Calculated properties

Calculations on Rh1 Si3 Tb1 [I4mm] ((001) biaxial strain, ε = +1.5%) with GGA-PBE yield a magnetic moment of 1.2 μB per atom.
Calculations on Ni3Ga [Pm-3m] with GGA-PBEsol yield a magnetic moment of 0.2 μB per atom. In experiments on Ni3Ga (Pm-3m), the saturation moment per atom is 0.122 μB (doped with 1 at.% Fe; printed per Fe atom, magnetization).
With GGA-PBE, we obtain for MoReTe4 [P-6m2] a magnetic moment of 0.1 μB per atom.
Calculations on layered lithium nickelate [R3̄m] ((0001) biaxial strain, ε = -1.6%) with GGA-PBEsol yield a magnetic moment of 0.2 μB per atom.
With GGA-PBE, we obtain for ordered Hf₀.₅Ti₀.₅Ta₀.₅Nb₀.₅O₄ [Cmm2] a magnetic moment of 0.2 μB per atom.
Calculations on Ti2TaVS8 [Cmm2] (+1.5% biaxial strain in the (100) plane, other dimensions held) with GGA-PBEsol yield a magnetic moment of 0.1 μB per atom.
Calculations on ordered Sr₀.₅Ca₀.₅RuO₃ [P4/mmm] with GGA-PBE (remark: doubtful) yield a magnetic moment of 0.4 μB per atom.
With WC, we obtain for MoTiTe4 [P4/mmm] (+1.5% biaxial strain in the (001) plane) a magnetic moment of 0.4 μB per atom.
Calculations on Cu3 Mn3 Sn2 [P6̄m2] with PW91 yield a magnetic moment of 1.0 μB per atom.
With GGA-PBE, we obtain for Bi2 Mn1 Se2 Te2 [R3m] a magnetic moment of 0.7 μB per atom.
Calculations on β-cobalt with LDA yield a magnetic moment of 1.5 μB per atom. Experimentally, Co (Fm-3m) has a saturation moment per atom of 1.7 μB (fcc, approximate value).
Calculations on Fe1 Mg2 Nb2 O8 [C2/c] with PBE+U yield a magnetic moment of 0.3 μB per atom.
Calculations on Co3 Fe4 [R3] with GGA-PBEsol yield a magnetic moment of 2.1 μB per atom.
Calculations on NaY2FeO6 [R-3] with LDA yield a magnetic moment of 0.3 μB per atom.
With SCAN, we obtain for K1 S2 Ti1 [R3̄m] a magnetic moment of 0.2 μB per atom.
Calculations on Fe1 Ni2 Pt1 [R3̄m] with GGA-PBE yield a magnetic moment of 1.1 μB per atom.